First-principles data

| formula | symmetry | theory | remark | D_calc [g/cm3] | lab value |
|---|---|---|---|---|---|
| ordered Mg0.5Zn2.5Ga | Immm | DFT-r2SCAN | - | 6.10 | - |
| ZrCoIr | Imma | DFT-r2SCAN | - | 12.2 | - |
| Hf2CoPt | Cmcm | DFT-r2SCAN | - | 14.5 | - |
| Ba2Au4In3Sn | P-4m2 | DFT-r2SCAN | - | 9.59 | - |
| Zr4ON | I4_1md | DFT-r2SCAN | - | 6.81 | - |
| Rh5PdAl6 | Immm | DFT-r2SCAN | elastically unstable | 8.09 | - |
| silica (SiO2) | P6_322 | DFT-r2SCAN | - | 2.12 | SiO2 (hexagonal): density = 2650 kg/m³ (298 K) |
| HgIn4Se3 | Pmn2_1 | r2SCAN+rVV10 | elastically unstable | 5.78 | - |
| CeCu2Sn2 | P4/nmm | DFT-r2SCAN | - | 7.93 | - |
| V12CoGa3 | Pmmm | DFT-r2SCAN | - | 6.94 | - |
| AgVF6 | P4_2/mcm | DFT-r2SCAN | elastically unstable | 4.32 | - |
| VSe2 | Fmm2 | r2SCAN+rVV10 | elastically unstable | 5.56 | - |
| EuYbSi4N7 | P63mc | DFT-r2SCAN | - | 5.88 | - |
| Rh2TeO6 | P42/mnm | DFT-r2SCAN | - | 7.27 | - |
| La2CoCuZn | P2_1/m | DFT-r2SCAN | - | 7.14 | - |
| Ba2CoTaO6 | Immm | r2SCAN+U | - | 7.66 | - |